First-principles data

Cr2S2Se, 2D form, two layers, parallel, S over Cr by PBE+D3(BJ) -> work function 5.03 eV
GeSb2Te4, 2D form, two layers, turned 180°, Te over Sb by rev-vdW-DF2 (remark: doubtful) -> work function 4.39 eV
TaSSe, sheet, two layers, turned 180°, Se over S by PBE+D3(BJ) (remark: doubtful) -> work function 5.71 eV
TaS2, sheet, two layers, parallel, S over S by DFT-LDA -> work function 6.20 eV
SnSTe, 2D form, two layers, turned 180°, Te over S by optB86b-vdW (remark: doubtful) -> work function 5.65 eV
CoTe2, 2D form, two layers, turned 180°, Te over Co by PW91 -> work function 4.86 eV
FeBr2, sheet, two layers, parallel, Br over Fe by rev-vdW-DF2 -> work function 5.41 eV
C, 2D form, two layers, parallel, C over a hollow by DFT-LDA (remark: doubtful) -> work function 4.67 eV